1. a-InGaZnO (In:Ga:Zn = 4:2:3), O atom (bonded to 3 In and 1 Zn; 2.64 Å from the defect) at an O vacancy holding one H (charge -1; as H on metal; the missing O was bonded to 3 In; nearest metals In at 1.7 Å, In at 2.1 Å, In at 2.3 Å, Ga at 3.0 Å and Zn at 3.1 Å): DFT-r2SCAN (remark: such values missed their lab check; a learned potential made the glass; it may ionize in a larger cell; metals trap two of the electrons, and in HSE06 such forms are almost never as stable as charge +1) ¹⁷O NMR quadrupolar coupling parameter C_Q -2.03 MHz, asymmetry parameter of the nuclear quadrupole interaction 0.79
2. low-density amorphous structure of InGaZnO$_4$ at 5.53 grams per cubic centimetre, O atom (bonded to 1 In, 1 Ga and 1 Zn; 3.21 Å from the defect) at an O vacancy (charge 0; the missing O was bonded to 1 In, 1 Ga and 1 Zn; nearest metals Zn at 2.2 Å, In at 2.2 Å, Ga at 2.6 Å, Zn at 3.2 Å and Zn at 3.3 Å): LAK on r2SCAN geometries (remark: such values missed their lab check; a learned potential made the glass; it may ionize in a larger cell) ¹⁷O NMR quadrupolar coupling parameter C_Q 5.19 MHz
3. a-GaZnO (Ga:Zn = 1:2), O atom (neighbours Ga at 1.82 Å (which has 4 O), Zn at 1.92 Å (4 O), Zn at 1.93 Å (4 O); 2.99 Å from the defect) at an O vacancy (charge 0; the missing O was bonded to 4 Zn; nearest metals Zn at 1.5 Å, Zn at 1.5 Å, Zn at 1.8 Å, Ga at 2.9 Å and Zn at 3.0 Å): LAK on r2SCAN geometries (remark: such values missed their lab check; a learned potential made the glass) ¹⁷O NMR quadrupolar coupling parameter C_Q 3.96 MHz, asymmetry parameter of the nuclear quadrupole interaction 0.80
4. a-InGaZnO (In:Ga:Zn = 1:1:2), O atom (bonded to 1 In, 1 Ga and 1 Zn; to 1 In, 1 Ga and 2 Zn without the defect; 2.88 Å from the defect) at an O vacancy holding one H (charge +1; as H on metal; the missing O was bonded to 1 In and 2 Zn; nearest metals Zn at 1.8 Å, In at 2.0 Å, Zn at 2.8 Å, Zn at 2.9 Å and Zn at 3.0 Å): LAK on r2SCAN geometries (remark: such values missed their lab check; a learned potential made the glass) ¹⁷O NMR quadrupolar coupling parameter C_Q 5.02 MHz
5. a-InZnO (In:Zn = 1:2), O atom (bonded to 2 In and 2 Zn at 1.99 to 2.14 Å), quenched, defect-free, sample ID 2: LAK on r2SCAN geometries (remark: such values missed their lab check; a learned potential made the glass; the sign means little, as η is near 1) ¹⁷O NMR quadrupolar coupling parameter C_Q -0.98 MHz
6. a-InGaZnO (In:Ga:Zn = 3:1:1), O atom (bonded to 2 In and 1 Zn; 2.57 Å from the defect) at interstitial H (charge -1; as H on metal; nearest metals In at 1.8 Å, Zn at 1.9 Å, Ga at 2.7 Å, In at 2.9 Å and In at 3.3 Å): HSE06 on r2SCAN geometries (remark: such values missed their lab check; a learned potential made the glass; usually not the lowest form at this charge) ¹⁷O NMR quadrupolar coupling parameter C_Q 5.52 MHz
7. amorphous In-Ga-Zn oxide (In:Ga:Zn = 3:1:2), O atom (bonded to 3 In and 1 Zn at 1.98 to 2.20 Å), defect-free, quenched sample 3: LAK on r2SCAN geometries (remark: such values missed their lab check; a learned potential made the glass) ¹⁷O NMR quadrupolar coupling parameter C_Q 1.10 MHz